DFT results

With r²SCAN, we obtain for S on C's site next to a vacancy of Si in 4H-SiC [P63mc] (on the hexagonal site of C and the quasi-cubic site of Si, net spin 1 μB at charge -1 and 0 μB at charge -2) (remark: such energies were too low in their lab check) a vertical photoluminescence energy for electron capture at charge -1 of 0.37 eV, a vertical optical ionization energy, electron to the conduction band, initial charge state -2 of 1.03 eV, an E$_{em}$ for hole capture at q = -2 (vertical, if radiative) of 1.58 eV and a vertical absorption energy for exciting a valence band electron to the defect at charge -1 of 2.24 eV.

Calculations on the V$_{\mathrm{Al}}$ defect in rhombohedral LaAlO$_3$ [R$\bar{3}$c, rhombohedral] (total magnetization (μB): 2 for q = +1, 1 for q = 0, metastable minimum for q = 0) with DD-r²SCAN (remark: the same atoms are lower as another defect; such values missed their lab check) yield a vertical photoluminescence energy for electron capture at charge +1 of 3.45 eV, a vertical optical ionization energy, electron to the conduction band, initial charge state 0 of 6.17 eV, an E$_{em}$ for hole capture at q = 0 (vertical, if radiative) of 0.08 eV and a vertical absorption energy for exciting a valence band electron to the defect at charge +1 of 2.80 eV.

With HSE06, we obtain for the F$_{\mathrm{i}}$ defect in α-quartz SiO$_2$ (total magnetization (μB): 0 for q = +1, 1 for q = 0, metastable minimum for q = +1) (remark: the same atoms are lower as another defect; such energies were too low in their lab check) a vertical photoluminescence energy for electron capture at charge +1 of 1.67 eV and a vertical absorption energy for exciting a valence band electron to the defect at charge +1 of 6.15 eV.

With DD-r²SCAN, we obtain for C on O's site in rutile SnO2 [P42/mnm] (net spin 1 μB at charge +5 and 0 μB at charge +4, in a metastable form at charge +4) (remark: it has rearranged away from the named sites; one charge is never the lowest (negative U); the same atoms are lower as another defect; an unsure charge correction; such values missed their lab check) a vertical photoluminescence energy for electron capture at charge +5 of 1.28 eV, a vertical optical ionization energy, electron to the conduction band, initial charge state +4 of 3.14 eV, an E$_{em}$ for hole capture at q = +4 (vertical, if radiative) of 0.85 eV and a vertical absorption energy for exciting a valence band electron to the defect at charge +5 of 2.71 eV.

With DD-r²SCAN, we obtain for the O$_{\mathrm{i}}$ defect in rock-salt MgO (M$_{tot}$ = 1 μ_B at q = +1, M$_{tot}$ = 0 μ_B at q = 0) (remark: such values missed their lab check) a vertical photoluminescence energy for electron capture at charge +1 of 5.34 eV, a vertical optical ionization energy, electron to the conduction band, initial charge state 0 of 8.51 eV, an E$_{em}$ for hole capture at q = 0 (vertical, if radiative) of 0.12 eV and a vertical absorption energy for exciting a valence band electron to the defect at charge +1 of 3.28 eV.

Calculations on Zn on Al's site next to a vacancy of Al in wurtzite AlN [P63mc] (net spin 2 μB at charge 0 and 3 μB at charge -1) with r²SCAN (remark: the spin is unsure; may be a broken-symmetry spin state; such energies were too low in their lab check) yield a vertical photoluminescence energy for electron capture at charge 0 of 3.61 eV, a vertical optical ionization energy, electron to the conduction band, initial charge state -1 of 4.42 eV, an E$_{em}$ for hole capture at q = -1 (vertical, if radiative) of 0.48 eV and a vertical absorption energy for exciting a valence band electron to the defect at charge 0 of 1.29 eV.

With HISS, we obtain for W on Hf's site next to a vacancy of O in monoclinic HfO2 [P21/c] (on the O site with 3 Hf neighbours at a mean 2.08 Å, net spin 2 μB at charge +2 and 1 μB at charge +1, in a metastable form at charge +2 and +1) (remark: such values missed their lab check) a vertical photoluminescence energy for electron capture at charge +2 of 1.43 eV and a vertical optical ionization energy, electron to the conduction band, initial charge state +1 of 3.55 eV.

With HISS, we obtain for Pt on Si's site next to S on Si's site in diamond cubic Si [Fd-3m] (net spin 1 μB at charge +1 and 2 μB at charge 0) (remark: the spin is unsure; such values missed their lab check) a vertical photoluminescence energy for electron capture at charge +1 of 0.44 eV, a vertical optical ionization energy, electron to the conduction band, initial charge state 0 of 0.71 eV, an E$_{em}$ for hole capture at q = 0 (vertical, if radiative) of 0.71 eV and a vertical absorption energy for exciting a valence band electron to the defect at charge +1 of 0.98 eV.